First-principles data

Calculations on Pt<sub>2</sub>IrAg [C2/m] with PW91 yield a DOS within ~0.2 eV of E<sub>F</sub> of 1.406 states/eV per atom and an avg. Fermi velocity v<sub>F</sub> of 2.582 10⁵ m/s.